Computed values

formula & space group & system & theory & remark & result \\
\hline
additional B atom in a-Ta2N & - & in one cell, at the highest saddle of the easiest endless path, with nearby atoms N 2.13, Ta 2.15, Ta 2.19, Ta 2.26, Ta 2.31, Ta 2.63 Å away, without zero-point energy & RPBE on rescaled r2SCAN geometries & not checked against measurements; for H in metallic glasses such barriers are mostly above the measured ones; a learned potential made the glass & activation energy of permeation (per atom, from α-rhombohedral B) 1.78 eV; diffusion energy barrier 3.25 eV \\
orthorhombic nickel monosilicide & Pnma, orthorhombic & interstitial N & PBEsol + defect scattering theory & not checked against measurements & direction-averaged residual resistivity per atomic percent in the dilute limit 21.4 μΩ cm per at.% \\
bare AlN(10-10) & - & surface Al atom (bonded to 3 N, and to O of the adsorbate; 0.1 Å below the adsorbate-free surface's top heavy atom) beside intact adsorbed acetylacetone (enol), coverage 1.08 per nm² & r2SCAN on r2SCAN+rVV10 geometries & at best metastable, as a reacted form is lower & Q_Bader of Al (ground state) 2.41 e; final-state Bader charge of Al, including the core-hole charge 2.72 e \\
reaction dmap* + HI* → Hdmap* + I* on Ni(111) & - & Hdmap: 1-dimethylamino-2-propanol, dmap: 1-dimethylamino-2-propoxide & optB88-vdW//rev-vdW-DF2 & the same calculation in rev-vdW-DF2 missed its lab check; the path may rise further; only an estimate, as no saddle converged & ETS − EIS, with the reactants adsorbed separately as the initial state 0.55 eV \\
the aqueous cleavage of the Sn-O bond of Sn(OH)3-OZn(OH)(H2O)2 (a cluster model of an oxide of In, Ga, Zn or Sn, such as IGZO or ITO) by water & - & 3 further explicit waters, in pure water, hydrolysis & ωB97M-V/C-PCM//B3LYP-D4 & this method missed its lab check; includes the metal's uptake of water; the metal may hold too few waters; forms with a further bridge, which can be much lower, were left out & ΔGRC relative to isolated reactants (T = 25 °C) -112.6 kJ/mol; Gibbs free energy of activation for Sn–O bond cleavage at 25 °C relative to the separated reactants -59.6 kJ/mol; ΔG(separated reactants → product complex) at 25 °C -62.4 kJ/mol \\
the gas-phase dissociation GeMeCl2 → GeCl2 + CH3 & - & - & CCSD(T)//ωB97X-D3(BJ) & not checked against measurements & dissociation energy at 0 K 1.25 eV \\
Ge–Sr pair (neutral atoms, isolated) & - & screened-to-unscreened ratio of the internuclear potential, for the lowest state found & scalar-relativistic r2SCAN & not checked against measurements & screening function at r = 0.3 Å 0.134; screening function at r = 0.35 Å 0.106; screening function at r = 0.4 Å 0.0841; screening function at r = 0.45 Å 0.0674; screening function at r = 0.5 Å 0.0551; screening function at r = 0.6 Å 0.0370 \\
C6H6 adlayer/TiSi(210) (Si-terminated, b < c < a) & - & 1.95 nm² surface supercell & rev-vdW-DF2 & - & φ (coverage 4.1 nm⁻²) 3.52 eV; adsorbate Bader charge, averaged over the adlayer, at 4.1 adsorbates/nm² -0.06 e \\
CCHCHCHCCHC adsorbed on the Ru (10-11) facet & - & - & r2SCAN+rVV10//rev-vdW-DF2 & the same calculation in rev-vdW-DF2 missed its lab check & E_f (vs. CH4(g), H2(g)) 5.97 eV \\
the gas-phase ion-pair formation e⁻ + AlMe(iBu) → Al(iBu)⁺ + CH3⁻ + e⁻ & - & - & B2GP-PLYP-D3(BJ)//ωB97X-D3(BJ) & not checked against measurements & 0 K thermochemical threshold energy 9.09 eV \\
clean Cu(111) & - & reaction C6H13S* + H2O → HexSH + OH* at a full inhibitor layer of hexanethiol (bound by HexSH → C6H13S* + ½ H2; 6.1 per nm²), 1.48 nm² supercell, gas pressure 10 Pa & transition-state theory on rev-vdW-DF2//r2SCAN+rVV10 & r2SCAN+rVV10 missed its lab check on layers' densities and losses; a higher saddle may lie on the way & decadic logarithm of the reverse reaction rate constant, k in s⁻¹, at 250 °C 12.9; log10 of the reaction probability per surface collision at 250 °C -15.7 \\
4H-silicon carbide & - & C-As pair (C_i–As_Si), 4H polytype, charge 0, spin 1/2, on the hexagonal site of Si, about Cs symmetry, nucleus: As with 4 C at 1.77 to 1.93 Å, part of the defect, 1.77 Å from the atom with the most spin & DD-PBE0 on HSE06 geometries & the isotropic part lacks core polarization & ⁷⁵As isotropic hyperfine coupling constant a_iso -56.4 MHz; ⁷⁵As anisotropic HFCC (A∥ − A_iso)/2 -4.69 MHz \\
Ru at the coincidence interface of Cu(111) with two sheets of graphene & - & solute coverage of one atom per 0.66 nm², surface unit cells matched 12:13, relative rotation 16.1°, -1.5% and -1.5% strain on graphene & r2SCAN+rVV10 & the same calculation in r2SCAN missed its lab check; an idealized interface, with no sites tried inside the graphene & Δ(2γ_int) per solute atom in the Rice-Wang model, solute on the Cu fracture surface (negative = embrittling) 0.02 eV; solute-induced change in work of separation, with the solute on the Cu side after fracture 0.00 J/m^2 \\
gas-phase reaction Hf(NiPr2)4 → Hf(NHiPr)(NiPr2)3 + propene & - & - & transition-state theory on ωB97M(2)//PBE0-D3(BJ) & not checked against measurements & log10(k∞/s⁻¹) at 200 °C -17.9; log10(k∞/s⁻¹) at 300 °C -12.5; log10(k∞/s⁻¹) at 400 °C -8.7 \\
monoclinic (P21/c) Hf0.5Zr0.5O2 with Al on 6.25% and Gd on 6.25% of cation sites and compensating vacancies on 3.12% of O sites & - & 0 GPa, Hf14Zr14Al2Gd2O62 quasirandom supercell, single configuration & r2SCAN+rVV10 & a more distorted form of the stress-free monoclinic phase is lower & cell angle beta 99.9 deg; crystal volume per cation-sublattice site 34.85 Å^3 \\
hydrogen loss from adsorbed CH3NCH2 (CH3NCH2* → CH3NCH* + H*) on the Mo/Si-terminated (110) slab of tetragonal MoSi2 & - & - & rev-vdW-DF2 & - & stretched C-H bond length in the TS geometry (bond breaking) 1.82 Å; modulus of the imaginary harmonic frequency of the transition structure on a rigid slab 686 cm^-1; q_Bader(ads) at the TS -1.67 e; ZPVE correction to the forward barrier height -0.14 eV \\
the gas-phase dissociative electron attachment e⁻ + SiF(OH)3 → SiF(OH)2⁻ + OH & - & - & ωB97M-V//ωB97X-D3(BJ) & not checked against measurements & 0 K thermochemical threshold energy 4.14 eV \\
(2×2) reconstruction of clean InP(111)A & - & reaction Zn(C2H5)2(g) → ZnC2H5* + C2H5* (dissociative adsorption; ZnC2H5 goes to the P atom and C2H5 to the In atom) at two bonded surface atoms (bare In and bare P), surface cell area 1.80 nm² & rev-vdW-DF2//r2SCAN+rVV10 & not checked against measurements & pre-reaction adsorption energy, negative when bound -0.56 eV; energy of the product relative to the separated reactants -1.72 eV \\
the gas-phase reaction PH2(tBu) + HF → PH2F + isobutane & - & - & ωB97M(2)//PBE0-D3(BJ) & not checked against measurements; the barrier from the reactants' complex may be much higher & HTS − ΣH(separated reactants) at 298 K, one step 263.8 kJ/mol \\
hydroxylated wurtzite ZnO(0001), with 5.6 bridging OH per nm² & - & band of the symmetric Si-C stretch of CH3 bonded to Si (one mode per cell) at the reacting site after the step O-H* + SiMe3(NMe2) → O-SiMe3* + HNMe2, 1.1 nm² cell & rev-vdW-DF2 & such values missed their lab check in r2SCAN+rVV10; the slab has an unscreened polarization field; the product may have lower forms & band position (harmonic approximation) 587 cm^-1 \\
gaseous BMe2(OH) & - & name: hydroxydimethylborane & ωB97M-V//ωB97X-D3(BJ) & not checked against measurements & VIE 10.83 eV; adiabatic ionization potential 9.89 eV \\
the gas-phase reaction [In(OMe)]2 → 2 In(OMe) & - & - & a collision-limit estimate on ωB97M(2)//PBE0-D3(BJ) & not checked against measurements & log₁₀ of the upper-bound high-pressure-limit rate coefficient in s⁻¹ at 200 °C 0.7; log₁₀ of the upper-bound high-pressure-limit rate coefficient in s⁻¹ at 300 °C 3.7; log₁₀ of the upper-bound high-pressure-limit rate coefficient in s⁻¹ at 400 °C 5.8 \\
cubic aluminum & Fm-3m, cubic & substitutional-interstitial Ti-H pair (Ti on the Al site), separated by 4.32 Å, 1 host atom adjacent to both, 4 Al around H, 108-site supercell & DFT (r2SCAN) & - & closest H-Al contact 1.82 Å \\
clean Mo(110) & - & reaction Hf(NMe2)4 → C8H23HfN4* + H* (by C-H scission; Hf(NMe2)4 = tetrakis(dimethylamido)hafnium) at a full inhibitor layer of trimethoxy(propyl)silane (bound by Si(nPr)(OMe)3 → SiC5H13O2* + CH2O* + ½ H2; 2.0 per nm²), 1.54 nm² supercell, gas pressure 10 Pa & transition-state theory on optB88-vdW//r2SCAN+rVV10 & not checked against measurements; assumes that the H is carried off; the inhibitors move aside, over an unknown barrier; with estimated vibrations & log10(net TOF / s⁻¹) at 150 °C, without competing reactions -7.8; log10(net TOF / s⁻¹) at 250 °C, without competing reactions -7.5; log10(net TOF / s⁻¹) at 350 °C, without competing reactions -7.3 \\